DFT results

At the PBEsol level, InGaAl2O6 (#146) (remark: doubtful) shows a hole mass (harmonic mean over directions) of 1.666 m_e. At the PBEsol level, Al2Ga2As3Sb (#25) (remark: doubtful) shows a hole mass (harmonic mean over directions) of 0.123 m_e. At the PBEsol level, CsNa3O2 (#12) (remark: doubtful) shows a hole mass (harmonic mean over directions) of 4.227 m_e. According to PBEsol, B2Nb2S7O (#8) (remark: doubtful: the gap is so narrow that the bands may be inverted) has a hole mass (harmonic mean over directions) of 0.412 m_e.